Computed values

gaseous Co(hfac)2(H2O)2, from the crystal with space group C2/c, 2 formula units per primitive cell; r2SCAN on an unrelaxed geometry taken from a crystal; energy of the S = 1/2 state relative to the S = 3/2 state: 53 kJ/mol; energy of the S = 5/2 state relative to the S = 3/2 state: 236 kJ/mol